First-principles data

At the r2SCAN level, interstitial O2 in a-InGaZnO with In:Ga:Zn = 1:1:4 (remark: a learned potential made the glass; not checked against measurements, and a related check on crystals missed) shows a standard deviation over sites beside voids of the effective correlation energy U of 0.22 eV.